SiS (Pmna, no. 53) / r2SCAN+rVV10 / average volume per atom 22.5 Å^3/atom